Computed values

| crystal | symmetry | case | functional | remark | result |
|---|---|---|---|---|---|
| MnFeCo<sub>3</sub>Ni<sub>3</sub> | P-4m2 | -3% biaxial strain in the (001) plane | r2SCAN | doubtful: two programs disagree under PBEsol | density of states within about 0.2 eV of the Fermi energy 0.555 states/eV per atom; spin polarisation of the electronic states near the Fermi level -43.80 % |
| ScNbN<sub>2</sub>I<sub>2</sub> | P-6m2 | -1% uniaxial strain along [0001] | PBE+D3(BJ) | - | lattice parameter along the a axis 3.550 Å; cell parameter along the c axis 10.58 Å; ρ 6.036 g cm⁻³; mean nearest-neighbour distance 2.275 Å; shortest I–neighbor distance in the first coordination shell 2.846 Å; maximum first-shell bond length around iodine 2.846 Å |
| MgB<sub>2</sub>Ge<sub>2</sub> | Pnnm | - | PBEsol | without LO-TO splitting | highest-frequency Γ mode without LO–TO splitting 721 1/cm |
| Al2PAs | R3m | - | PBE+D4 | - | average volume per atom 21 Å^3/atom |